DFT results

Within r2SCAN, trigonal Ca3Al2Si6 (P-3m1) is found to have a volume of 21.2 Å^3/atom.

tetragonal LuZrSb (I4/mmm) was studied in r2SCAN+rVV10, where its density ρ equals 8.93 g/cc, its energy above the convex hull of competing phases equals 11 meV atom⁻¹, its cohesive energy equals 5.32 eV per atom and its N(EF) equals 0.89 per eV per atom.

magnesium-doped GaP with a dopant concentration of 10^18.1 cm⁻³, annealed at 500 °C after growth at 1000 °C, an anion share of 0 and a hydrogen partial pressure of 10^−2 bar was studied in VASP (PBEsol) (remark: in holes, at the solubility limit), where its doping limit in cm⁻³ (log10) equals 18.98.

rhombohedral La2Rh3Ga (R-3m) was studied in r2SCAN+rVV10, where its density ρ equals 9.67 g/cc, its energy above the convex hull of competing phases equals -60 meV atom⁻¹, its cohesive energy equals 5.69 eV per atom and its N(EF) equals 0.38 per eV per atom.

Within r2SCAN, orthorhombic BaPaRhIr (Pmmn) is found to have a magnetic moment of 0.00 Bohr magnetons per atom.

Within r2SCAN, MAB phase Mo2AlB2 (Cmmm) is found to have a density ρ of 7.23 g/cc, an energy above the convex hull of competing phases of 23 meV atom⁻¹, a cohesive energy of 5.91 eV per atom and a N(EF) of 0.37 per eV per atom.

Within r2SCAN+D4, Pt2Te3 (Pmmn) is found to have an E_exf of 17.5 meV Å⁻².

Within r2SCAN, tetragonal LuUSi (P4/nmm) is found to have a density ρ of 11.57 g/cc, an energy above the convex hull of competing phases of 46 meV atom⁻¹, a cohesive energy of 5.34 eV per atom and a N(EF) of 0.74 per eV per atom.